Calculated properties

TiMoSi (space group P-62m) was studied in RPBE, where its average volume per atom equals 15.4 Å³ per atom. ordered MgS0.5Se0.5 (space group P3m1) (uniaxially strained by +2% along [0001], zero transverse strain) was studied in r²SCAN+D3(BJ), where its strain energy equals 2.336 meV per atom and its applied uniaxial stress (σ > 0 for tension) equals 1.657 GPa.